Simulation summary

Compound; Space group; System; Functional; Remark; Result
scission of surface-bound CNC(CH2)NC into surface-bound CH2CNC and CN on Ru(0001); -; -; harmonic transition-state theory on optB88-vdW//rev-vdW-DF2; the same calculation in rev-vdW-DF2 missed its lab check on barriers; "lg(k_fwd/s⁻¹) at 200 °C 2.8; lg(k_fwd/s⁻¹) at 300 °C 4.7; lg(k_fwd/s⁻¹) at 400 °C 6.1; log10 of the reverse rate constant in s⁻¹ at 300 °C, per site at unit coverages 4.1"
clean (111) surface of bixbyite In2O3; -; ligand transfer O* + SF4 → O-SF3* + F*, which hands F to a top In atom (originally bonded to 5 O), 1.78 nm² cell; transition-state theory on HSE06-D3(BJ)//r2SCAN+rVV10; "not checked against measurements; a lower path may exist; the ligand ends on another atom"; "lg(k/s⁻¹) at 150 °C, reactant already adsorbed 10.3; lg(k/s⁻¹) at 250 °C, reactant already adsorbed 10.7; lg(k/s⁻¹) at 350 °C, reactant already adsorbed 11.0"
H-terminated Si(100)-(2×1) (one H per dimer atom); -; "surface Si atom (bonded to 3 Si, and to O of the adsorbate; level with the adsorbate-free surface's top heavy atom) beside reacted HCHO (turned into CH3O (with H from the slab, on Si)), coverage 0.85 per nm²"; r2SCAN ΔSCF on r2SCAN+rVV10 geometries; other products may be lower; "Si 2p3/2 core-electron binding energy (CEBE) from the adsorbate-free substrate's vacuum level on a scale anchored to one measured line 104.68 eV; Si 2p3/2 BE shift from the substrate signal 0.83 eV; Si 2p3/2 initial-state shift vs. the substrate line 0.45 eV; final-state contribution to the Si 2p3/2 core-level shift relative to the substrate peak 0.38 eV"
aqueous Si–Cl bond cleavage in SiCl(OH)2-Cl by H2O with the assistance of HF; -; 3 further explicit waters, etchant at 1 mol/L, associative path; ωB97M-V/SMD//B3LYP-D4; this method missed its lab check; "ΔG(separated reactants → reactant complex) at 25 °C 14.5 kJ mol⁻¹; Gibbs free energy of the first transition state (Si-O bond formation) relative to the separated reactants at 25 °C 44.8 kJ mol⁻¹; G_rel of the intermediate (adduct, 25 °C, separated reactants as reference) 27.8 kJ mol⁻¹; G(TS2) − ΣG(isolated reactants) for Si–Cl bond breaking with 3 H transfers at 25 °C 35.9 kJ mol⁻¹; Gibbs free energy of the product complex relative to the separated reactants at 25 °C -13.8 kJ mol⁻¹"
AlNi; Pm-3m; step running parallel to [011] on Al-terminated (100) terraces, unreconstructed, one layer high, from the vicinal (3 -1 1) surface with terraces 6.1 Å wide, third lowest-energy edge termination in PBEsol at midway chemical potentials, whose least coordinated atom is Al with 4 neighbours, with 1 more Al atom per period than the crystal and its terraces would have; LDA on rescaled PBEsol geometries; the same calculation in r2SCAN+rVV10 missed its lab check; "step formation energy per period at chemical potentials midway between the elemental limits 1331 meV; formation energy per unit length of step edge (chemical potentials centered between the pure-element bounds) 331.7 meV/Å; step formation energy per period in the Ni-rich limit (μ_Ni of pure Ni) 2041 meV; step formation energy per period in the Al-rich limit (μ_Al of pure Al) 621 meV"
Ge; Fd-3m; in hydrostatic tension; DFT-r2SCAN; -; "strain energy at 12% mean linear strain 430.8 meV per atom; strain energy at 14% mean linear strain 548.7 meV per atom; strain energy at 16% mean linear strain 672.3 meV per atom; strain energy at 18% mean linear strain 799.2 meV per atom; strain energy at 20% mean linear strain 928.0 meV per atom"
rutile TiO2 with 4 interstitial H and 1 Ti vacancy in 16 formula units; -; lowest arrangement found, stress-free, space group Cm, the ideal rutile cell's axes a ≤ b; DFT-PBEsol; the same calculation in PBEsol on the r2SCAN+rVV10 structure missed its lab check; "ion-clamped dielectric constant in the a direction 6.68; ε_∞ (E ∥ b) 6.68; electronic (ion-clamped) permittivity along c 7.99"
GaEt3 adsorbed on bare W(110); -; coverage 0.88 per nm², reacted: split into GaC4H10 (on W) and C2H5 (on W), 1 Ga-C bond opened; vdW-DF2; "the same calculation in r2SCAN+rVV10 missed its lab check; other products may be lower"; reactive chemisorption energy, gas-phase reference (negative = exothermic) -1.67 eV
reaction of [Co(H2O)6]³⁺ with C2H3O2⁻ in water to give [Co(C2H3O2)(H2O)5]²⁺ and H2O; -; ligand, in any protonation state: acetate; r2SCAN-D4/SMD//B3LYP-D4 with 12 explicit outer waters; "the same calculation in ωB97M-V/SMD missed its lab check; the method's mean absolute error on like measurements is 1.9 log units"; common logarithm of the equilibrium binding constant at 25 °C 5.8
gaseous ZrCl4; -; name: zirconium tetrachloride; binary-encounter-Bethe (BEB) theory on Hartree-Fock orbitals with an ωB97M-V threshold; "not checked against measurements; Hartree-Fock's electronic state may differ from DFT's"; "total electron-impact ionization cross section Q_ion(100 eV) 14.9 Å²; total electron-impact ionization cross section Q_ion(200 eV) 11.7 Å²; total electron-impact ionization cross section Q_ion(500 eV) 6.76 Å²; total electron-impact ionization cross section Q_ion(1000 eV) 4.07 Å²"
[ZrF3(H2O)5]⁺(aq) + F⁻(aq) ⇌ [ZrF4(H2O)4](aq) + H2O; -; -; r2SCAN-D4/SMD//B3LYP-D4 with 12 explicit outer waters; "the same calculation in ωB97M-V/SMD missed its lab check; the method's mean absolute error on like measurements is 1.9 log units"; common logarithm of the equilibrium binding constant at 25 °C 7.4
β-Si3N4(0001) surface with 6.0 NH2 and 6.0 NH groups per nm²; -; "surface N atom (bonded to 2 H and Si, and to Hf of the adsorbate; donating 2 H bonds to N; level with the adsorbate-free surface's top heavy atom) beside intact adsorbed HfBr4, coverage 0.67 per nm²"; r2SCAN on r2SCAN+rVV10 geometries; -; "ground-state Bader charge of N -1.69 e; QTAIM charge of N in the presence of the core hole, including the hole's charge -1.48 e"
polar Pca2₁ phase of HfO2 with 6.25 cat.% Sn; -; stress-free, one quasi-random Hf30Sn2O64 cell, single domain, axis 1 the long one and 3 along the polarization as counted from fluorite; DFT-PBEsol; not checked against measurements; "e33 -1.53 C/m²; e31 -1.94 C/m²; e32 -1.50 C/m²; e15 -0.30 C/m²; e24 0.60 C/m²"
organosilicate glass (SiCOH) with CH3/Si = 1 (Si22C22O33H66 model); -; over 5 cells of 143 atoms; r2SCAN+rVV10; the glass is a bond-switching model; density 1.49 g/cm³
the aqueous reaction H3PO4 + Nb(O)(OH)2(NHNb(O)(OH)2) → P(O)(OH)2(ONb(O)(OH)2) + Nb(O)(OH)2(NH2); -; undissociated molecules at 1 mol/L in pure water, no explicit solvent; r2SCAN-D4/SMD//B3LYP-D4; checked against only a few measurements; ΔG at 25 °C -67.3 kJ mol⁻¹
HCOOH_ads on molybdenum (110); -; -; rev-vdW-DF2; this method missed its lab check; "binding energy to the surface (negative if bound) -1.69 eV; E_form (ref. H2O(g), CH4(g), H2(g)) 0.28 eV"